ZnBa2SeO6 (Fm-3m, no. 225), -1.2% uniaxial deformation along [001]; SevenNet-0 (machine-learned potential); energy relative to the unstrained cell -6.450 meV/atom; uniaxial stress, positive in tension 1.782 GPa
VNiSi (Pnma), +2.25% shear strain between [001] and [100]; PET-OMAD-S (machine-learned potential); energy relative to the unstrained cell 1.834 meV/atom; shear stress 2.196 GPa
SrRuO3 (Pnma), +1.5% shear strain between [100] and [010]; PET-OMat-S (machine-learned potential); energy relative to the unstrained cell 0.566 meV/atom; shear stress 0.997 GPa
Al3GaP4 (Pmm2, no. 25), (100)-plane biaxial strain: -0.75%; GFN1-xTB (tight binding); energy relative to the unstrained cell 0.910 meV/atom; mean in-plane stress, positive in tension -0.997 GPa
AlInTe2 (Cm, no. 8), under uniaxial strain of +3% in the [100] direction, other dimensions fixed; PBEsol; energy relative to the unstrained cell 4.318 meV/atom; uniaxial stress, positive in tension 1.641 GPa
In3PdIrHf3 (P-6, no. 174), (11-20)-plane biaxial strain: -2%; PBEsol (remark: doubtful); energy relative to the unstrained cell 10.52 meV/atom
Ga4CaO7 (C2/c, no. 15), under uniaxial strain of +1.5% in the [010] direction, other dimensions fixed; PBEsol; energy relative to the unstrained cell 1.414 meV/atom; uniaxial stress, positive in tension 2.578 GPa
cubic ZrBaO3, (110)-plane biaxial strain: -2%; SevenNet-l3i5+D3(BJ) (machine-learned potential); energy relative to the unstrained cell 11.83 meV/atom; mean in-plane stress, positive in tension -6.452 GPa
C16H24Cl2N2O4 (P-1, no. 2), +2% equibiaxial strain in (001), other strain components zero; r2SCAN+D3(BJ); energy relative to the unstrained cell 0.677 meV/atom; mean in-plane stress, positive in tension 0.602 GPa
Cu2AgI4 (P-42m, no. 111), (110)-plane biaxial strain: +1%; MACE-MPA-0 (machine-learned potential); energy relative to the unstrained cell 0.700 meV/atom; mean in-plane stress, positive in tension 0.327 GPa
Sr3Mg2Ag2Bi4 (P-3m1), +1.2% biaxial strain in the (0001) plane; PET-OMat-S (machine-learned potential); energy relative to the unstrained cell 2.313 meV/atom; mean in-plane stress, positive in tension 0.944 GPa
Ga8As3Sb5 (P3m1), +2.25% shear strain between [11-20] and [1-100]; r2SCAN; energy relative to the unstrained cell 1.622 meV/atom; shear stress 0.862 GPa
Ga6N2P3As (P3m1), +1.5% shear strain between [1-100] and [0001]; r2SCAN; energy relative to the unstrained cell 0.643 meV/atom; shear stress 0.772 GPa
AlGa3As3Sb (R3m, no. 160), (0001)-plane biaxial strain: +2.4%; PET-OMat-S+D3(BJ) (machine-learned potential); energy relative to the unstrained cell 11.60 meV/atom; mean in-plane stress, positive in tension 3.037 GPa
hexagonal InGaO3 (P63/mmc), +0.75% shear strain between [1-100] and [0001]; PBEsol; energy relative to the unstrained cell 0.188 meV/atom; shear stress 0.693 GPa
NiNbGe (Pnma, no. 62), (001)-plane biaxial strain: +2%; PET-MAD-S 1.6 (machine-learned potential); energy relative to the unstrained cell 9.760 meV/atom; mean in-plane stress, positive in tension 5.409 GPa